Simulation summary

SnSe2 (Fd-3m) was studied in HSE, where its calculated direct gap Eg^dir equals 1.23 eV. Experimentally, SnSe2 (CdI2 type, P-3m1) has a smallest direct gap of 1.62 eV (single crystal, 300 K, forbidden direct transitions, optical absorption edge).